Compound & System & Functional & Remark & d$_{TS}$(Hf–Si) of the bond formed in the reaction [Å] & d$_{TS}$(N–Si) of the bond formed in the reaction [Å] & d$_{TS}$(Hf–N) of the bond cleaved in the reaction [Å] & Transition-state distance of the cleaved Si-Si bond [Å] & Lower limit of the transition-state imaginary frequency [1/cm] \\
\hline
Cl-passivated Si(100)-2×1 with each dimer atom bonded to one Cl & reaction Hf(NEtMe)4 → Hf(NEtMe)3* + NEtMe* (opening one of the surface's Si-Si bonds; Hf(NEtMe)4 = tetrakis(ethylmethylamido)hafnium), lateral cell area: 1.18 nm² & r²SCAN+rVV10 & crowded by its periodic images & 3.28 & 1.78 & 2.89 & 3.52 & 48 \\